Compound; Symmetry; Theory; Result
RaIF; P4/nmm; r2SCAN+rVV10; "radium electric field gradient (Vzz) 14.2 ×10²¹ V/m²; η of the EFG at Ra 0.00; iodine electric field gradient (Vzz) 0.152 ×10²¹ V/m²; η of the EFG at I 0.00; I quadrupolar coupling magnitude 2.52 MHz; highest zero-field quadrupole resonance frequency of the I nuclei 0.757 MHz"
Rb2KWO3F3; Fmm2; DFT-r2SCAN; "rubidium electric field gradient (Vzz) -3.48 ×10²¹ V/m²; η of the EFG at Rb 0.52; Rb quadrupolar coupling magnitude 11.2 MHz; highest zero-field quadrupole resonance frequency of the Rb nuclei 5.86 MHz; potassium electric field gradient (Vzz) 1.23 ×10²¹ V/m²; η of the EFG at K 0.80"